Compound; Space group; Case; Functional; Substitution energy [eV]
Hf3Cu4Si4; C2/m; Ga-for-Si substitution (Ga_{Si}) (3-fold site), 1 in 12; HSE06; 0.2